- isolated slab with 8 metal-atom layers built from bulk P21/c HfO₂ in the (1̄01) orientation, with 2 H2O taken up on each face per 35 Å² cell: one-shot HSE06 on r²SCAN+rVV10 orbitals and geometries (remark: not checked against measurements; sensitive to the arrangement of H; the k-mesh can miss a band edge) electron affinity measured from the bulk EC to the mean of the two surface vacuum levels 1.53 eV
- isolated slab with 8 metal-atom layers built from bulk P21/c Hf₀.₅Zr₀.₅O₂ in the (1̄11) orientation, Hf and Zr in alternate planes, bare: r²SCAN+rVV10 (remark: not checked against measurements; the k-mesh can miss a band edge) EA (bulk band edge, higher-vacuum-level surface) 2.97 eV, electron affinity from the bulk CBM at the surface with the lower vacuum level 2.94 eV